Computed values

harmonic transition-state theory on r2SCAN+rVV10//rev-vdW-DF2 predicts that Si<sub>2</sub>H<sub>6</sub>(ads) → 2 SiH<sub>3</sub>(ads) on Mo(110) with 3.6 preadsorbed Br atoms per nm² (1.12 nm² cell) (remark: the same calculation in rev-vdW-DF2 missed its lab check on clean surfaces' barriers; an adsorbed state may be short-lived; only an estimate, as no saddle converged; further bonds break past the saddle) has a lg(k<sub>rev</sub>/s⁻¹) at 300 °C, site-normalised, unit coverages of -9.5.
harmonic transition-state theory on optB88-vdW//rev-vdW-DF2 gives the reaction Ru(CH2CHCH2)2(cod)* + O* → Ru(CH2CHCH2)(CH2CCH2)(cod)* + OH* on Ru(0001) (cod: 1,5-cyclooctadiene) (remark: the same calculation in rev-vdW-DF2 missed its lab check on barriers; a bond is so stretched that an adsorbate may be little more than its pieces) a lg(k<sub>rev</sub>/s⁻¹) at 300 °C, site-normalised, unit coverages of -8.8.
harmonic transition-state theory on RPBE//rev-vdW-DF2 predicts that the reaction MoH2(Cp)* → MoH(Cp)* + H* on Si-terminated tetragonal MoSi2(112) has a lg(k<sub>rev</sub>/s⁻¹) at 300 °C, site-normalised, unit coverages of 4.0.